Calculated properties

crystal, space group, system, functional, calculated electronic band gap [eV]
CoNiSi4, R-3m, ε_biax = -2% in the (0001) plane, LDA (VWN), 0.0